a Ge vacancy near the interface of SiO2 on relaxed Si0.25Ge0.75(001), 6.1 Å into the Si0.25Ge0.75 from interface 2, at a site bonded to 3 Ge + 1 Si / HISS (remark: one site in one model; one charge is only metastable; the same calculation in HSE06 missed its lab check) / E(-3/-4) − E<sub>V</sub>, with E<sub>V</sub> of Si<sub>0.25</sub>Ge<sub>0.75</sub>: 1.41 eV